According to PW91+SOC, SrIr2 (space group Fd-3m) has a mean density of states in a window of roughly ±0.2 eV centred on E_F of 1.023 states/eV per atom.
At the PW91 level, WSe3 (space group P4/nmm) (remark: doubtful) shows a mean density of states in a window of roughly ±0.2 eV centred on E_F of 0.208 states/eV per atom.
At the GGA-PBE level, RhAuPb4 (space group I422, No. 97) shows a mean density of states in a window of roughly ±0.2 eV centred on E_F of 0.513 states/eV per atom.
At the r²SCAN+D3(BJ)-ATM level, TaMoS4 (space group P-6m2, No. 187) (under biaxial strain of +1% in the (0001) plane) shows a mean density of states in a window of roughly ±0.2 eV centred on E_F of 0.380 states/eV per atom, an elastic strain energy of 3.233 meV per atom and an average in-plane stress (σ_xx + σ_yy)/2 (tensile > 0) of 2.702 GPa.